Calculated properties

## Cd3Zn2Se2Te3 (space group Imm2), +2% biaxial strain in the (010) plane, other dimensions held
Stillinger-Weber (force field) results
remark: without LO-TO splitting
highest zone-center phonon frequency: 295 cm⁻¹

## HfTaNbC3 (space group P3m1), +2.4% biaxial strain in the (11-20) plane
r2SCAN meta-GGA results
strain normal to the (11-20) plane: -1.257 %